ZnCu₂SiSe₂Te₂ [Fmm2, #42], under uniaxial strain of -1% in the [001] direction / LDA+U / E(ε) − E(0): 0.362 meV atom⁻¹ / σ (uniaxial, tension positive): -0.491 GPa
Pb₂YSbO₆ [C2/m, #12], applied [001]–[010] shear of +1.5% / r²SCANh+SOC / E(ε) − E(0): 0.674 meV atom⁻¹ / shear stress τ: 1.011 GPa
BAlAs₂ [Pmm2, #25], (001) plane strained biaxially by -1.5% / r2SCAN meta-GGA / E(ε) − E(0): 4.828 meV atom⁻¹ / mean in-plane stress (negative in compression): -2.922 GPa
α-Ti [P6₃/mmc, #194], under uniaxial strain of +1% in the [11-20] direction / MACE-MPA-0 (machine-learned potential) / E(ε) − E(0): 0.369 meV atom⁻¹ / σ (uniaxial, tension positive): 0.665 GPa
BiSrBS₄ [C2/m, #12], (100) in-plane biaxial strain of +2.4%, no out-of-plane cell relaxation / r2SCAN meta-GGA / E(ε) − E(0): 6.432 meV atom⁻¹ / mean in-plane stress (negative in compression): 1.656 GPa
SnS₂ [Fd-3m, #227], applied [001]–[110] shear of +3.6% / r2SCAN meta-GGA / E(ε) − E(0): 3.695 meV atom⁻¹ / shear stress τ: 1.389 GPa
BaAsF [Cmcm], +2% biaxial strain in the (001) plane / HSEsol+SOC / E(ε) − E(0): 6.143 meV atom⁻¹ / mean in-plane stress (negative in compression): 1.986 GPa
wurtzite MgTe [P63mc], +4.5% shear strain between [11-20] and [1-100] / MACE-MPA-0 (machine-learned potential) / E(ε) − E(0): 2.465 meV atom⁻¹ / shear stress τ: 0.516 GPa
InY₂RbS₄ [P-6m2, #187], (11-20) plane strained biaxially by +2% / r2SCAN meta-GGA / E(ε) − E(0): 6.032 meV atom⁻¹ / mean in-plane stress (negative in compression): 1.781 GPa
Zn₄Hg₂S₃Se₃ [P3m1, #156], under uniaxial strain of -2% in the [0001] direction / DFT-LDA / E(ε) − E(0): 2.817 meV atom⁻¹ / σ (uniaxial, tension positive): -1.972 GPa
wurtzite CdS, -2.25% strain along [1-100], no Poisson relaxation / Stillinger-Weber (force field) / E(ε) − E(0): 4.787 meV atom⁻¹ / σ (uniaxial, tension positive): -2.782 GPa
B₂AsN [P-4m2, #115], (001) plane strained biaxially by +0.5% / MACE-MPA-0 (machine-learned potential) (remark: doubtful: it relaxed to a cell whose proportions differ from the given one's by over 8%) / E(ε) − E(0): 0.351 meV atom⁻¹ / mean in-plane stress (negative in compression): 1.189 GPa